{"formula": "amorphous HfO2 with 6.7×10¹⁴ OH/cm²", "case": "reaction O-H* + GaCl3 → O-GaCl2* + HCl, lateral cell area 1.19 nm², under 10 Pa of gas", "xc": "transition-state theory on rev-vdW-DF2//r²SCAN+rVV10", "remark": "this method missed its lab check on sticking probabilities; a lower path may exist; an upper limit; includes a surface proton's move; one patch of a glass that a learned potential made; the products lie above the transition state; the saddle covers only an earlier part of the step; with estimated vibrations", "Arrhenius activation energy of the reaction from the adsorbed state (250 °C) [eV]": 1.15, "log10 of the rate constant of the reaction from the adsorbed state in s⁻¹ (250 °C)": 1.1}
{"formula": "clean TiN (100) facet", "case": "MoO2Cl2 adsorbed on a full inhibitor layer of 2,2,6,6-tetramethyl-3,5-heptanedione (enol) (bound by Hthd → C11H19O2* + ½ H2; 1.7 per nm²), less one molecule per cell,, cell footprint 1.78 nm²", "xc": "transition-state theory on optB88-vdW//r²SCAN+rVV10", "remark": "not checked against measurements; its electronic state is in doubt; with estimated vibrations", "Arrhenius activation energy of molecular desorption (400 °C) [eV]": 4.26, "log10 of the rate constant of molecular desorption in s⁻¹ (250 °C)": -22.0, "log10 of the rate constant of molecular desorption in s⁻¹ (400 °C)": -12.8, "log10 of the rate constant of molecular desorption in s⁻¹ (550 °C)": -7.0}
{"formula": "amorphous MoO3 with 4.1 OH per nm² (a model of molybdenum's native oxide), carrying the product of Ru(PhEt)(Et-chd) → Ru(PhEt)* + Et-chd", "case": "reaction Ru(PhEt)* + H2 → RuH(PhEt·H)*, cell footprint 1.46 nm²", "xc": "r²SCAN+rVV10", "remark": "not checked against measurements; a lower path may exist; an approximate top, which may be no true saddle; one patch of a glass that a learned potential made; the precursor's own reaction is doubtful", "transition-state energy (relative to the separated reactants) [eV]": 1.02}
{"formula": "clean (111) facet of Cu", "case": "reaction [C8H17S]* + Ru(tmm)(CO)3 → [C8H17S]Ru(tmm)(CO)2* + CO (Ru(tmm)(CO)3 = tricarbonyl(trimethylenemethane)ruthenium) at a full inhibitor layer of 1-octanethiol (bound by OctSH → C8H17S* + ½ H2; 6.1 per nm²), less one molecule per cell,, lateral cell area 1.48 nm², under 10 Pa of gas", "xc": "transition-state theory on r²SCAN+rVV10", "remark": "not checked against measurements; a structure isn't fully relaxed; from a constrained structure, not a true saddle; other bonds change too; with estimated vibrations", "log10 of the prefactor of the reaction from the adsorbed state in s⁻¹ (250 °C)": 12.6, "log10 of the rate constant of the reaction from the adsorbed state in s⁻¹ (250 °C)": -18.1, "log10 of the reaction probability per collision (250 °C)": -31.2}